Task: estimate the PBEsol result for Rh2Ni3 (I4/mmm).
Answer: C13 205.0 GPa, C33 258.2 GPa, C44 164.6 GPa, maximum spin magnetic moment on a single atom 0.449 μB, Poisson's ratio from the Hill-averaged bulk and shear moduli 0.310 and polycrystalline longitudinal sound velocity 5.916 km s⁻¹

Task: estimate the PET-OMat-S+D3(BJ) (machine-learned potential) result for Cu$_2$InGaSe$_4$ (I-4).
Answer: atomic volume 23 Å^3/atom

Q: What does LDA give for Na₂InBiI₆ (R3) (remark: doubtful: it includes the strain energy of another functional's geometry)?
A: The heat of formation is -1.0 eV per atom.

Task: estimate the PBEsol result for CuAg$_2$Al (I4/mmm).
Answer: C33 136.6 GPa, C44 64.08 GPa, Poisson's ratio from the Hill-averaged bulk and shear moduli 0.372, polycrystalline longitudinal sound velocity 4.534 km s⁻¹, polycrystalline transverse sound velocity 2.045 km s⁻¹ and Debye temperature Θ$_D$ from the average sound velocity 279.4 K

Task: estimate the LDA result for MgCdInBi (Pmmm) (remark: doubtful).
Answer: formation energy referenced to the P4/mmm phases of Mg$_2$InBi and Cd$_2$InBi -20.17 meV atom⁻¹

Q: What does SG4 give for CsRbLi$_2$Se$_2$ (P4mm) (remark: without LO-TO splitting)?
A: The highest optical phonon frequency at Γ is 352 cm-1.

Task: estimate the r2SCAN result for Cd$_3$HgSeTe$_3$ (Pmm2).
Answer: atomic volume 34 Å^3/atom

Task: estimate the PET-OMAD-S (machine-learned potential) result for Nb$_3$TiC$_2$Sn$_2$ (P3m1).
Answer: Hill-averaged shear modulus G$_H$ 77.90 GPa, E$_{Hill}$ 199.1 GPa, C11 238.0 GPa, C12 91.82 GPa, C13 112.7 GPa and C33 236.2 GPa

Q: What does r2SCAN give for Mg$_3$GeTe$_4$ (I-42m) (remark: without LO-TO splitting)?
A: The highest optical phonon frequency at Γ is 256 cm-1.

Q: What does rev-vdW-DF2 give for SnP (R-3m)?
A: The atomic volume is 27 Å^3/atom.

Task: estimate the PBEsol result for CsAgPdO2 (C2/m) (on the lattice of CsKPdO2).
Answer: average nearest-neighbor distance 2.288 Å

Task: estimate the PET-OMat-S (machine-learned potential) result for SrCa$_2$Zn (P4/mmm).
Answer: lowest optical-branch frequency at the BZ center (negative for an imaginary mode) 47.07 cm-1

Task: estimate the r2SCAN result for Ag$_4$SiGeS$_6$ (Cm).
Answer: lowest optical-branch frequency at the BZ center (negative for an imaginary mode) 13.34 cm-1

Q: What does rVV10 give for 1T-HfSe$_2$ (remark: doubtful)?
A: The κ$_L$ along the c axis at 300 K is 1.788 W/m-K.

Q: What does r2SCAN give for LaY2NC2 (P-3m1) (+1% biaxial strain in the (0001) plane) (remark: without LO-TO splitting)?
A: The highest optical phonon frequency at Γ is 466 cm-1.

Task: estimate the WC result for ordered Si$_{0.5}$Ge$_{0.5}$ (R-3m) ((11-20) biaxial strain, ε = +2%).
Answer: strain energy per atom 9.427 meV atom⁻¹ and mean in-plane normal stress in the tension-positive convention 3.371 GPa